DFT results

Fd-3m LaNi2(110) on a P42/mnm Ti2N(110) substrate by r2SCAN+rVV10 => work of separation 3.80 J/m², shortest distance across 2.31 Å, contact potential -0.74 eV
P-4m2 InGaP2(100) [zincblende (110)] on a P-4m2 AlInP2(112) [zincblende (110)] substrate, lattice match 4 by r2SCAN+rVV10 => work of separation 1.95 J/m², shortest distance across 2.37 Å, interface dipole 0.22 eV